Simulation summary

When wurtzite-type GaN with calcium substituted on 4.17% and silicon on 4.17% of the cation sites (fully relaxed, single Ga$_{44}$Ca$_2$Si$_2$N$_{48}$ SQS) is calculated with r2SCAN+rVV10, the ρ is 5.871 g cm⁻³, the effective polar phonon frequency perpendicular to c is 551 cm^-1 and the effective polar phonon frequency along the c axis is 529 cm^-1.
We ran PBEsol on randomly placed Al atoms on Cu sites in CuAl (C2/m) (12.0 per 100 lattice sites, or 24% of the Cu sites) and found that its mass density is 4.67 g cm⁻³ and its volume change relative to the perfect crystal with the same number of lattice sites (uncertainty at least 0.5 percentage points) is 6.7 %.